DFT results

1. 4H-SiC in P63mc, #186, interstitial fluorine paired with nitrogen on the carbon site (F(i)–N(C)), 4H polytype, charge +1, spin 1/2, on the quasi-cubic site of C, about Cs symmetry, nucleus: Si with 4 C at 1.87 to 1.88 Å, 3.94 Å from the atom with the most spin, mean of 2 alike: HSE (remark: this charge is never the stable one; rough, as it's sensitive to the k-mesh; the isotropic part lacks core polarization) ²⁹Si Fermi contact term -4.46 MHz, axial spin-dipolar term b of the ²⁹Si A-tensor (A∥ = a_iso + 2b) -1.32 MHz
2. elementary step SiCl3* → SiCl2* + Cl* on the Ru/Si-terminated (110) surface of RuSi in the CsCl structure type: rev-vdW-DF2 (remark: this method missed its lab check; the saddle is mainly another motion than the bond's breaking) energy barrier for the surface reaction from the adsorbed initial state 0.80 eV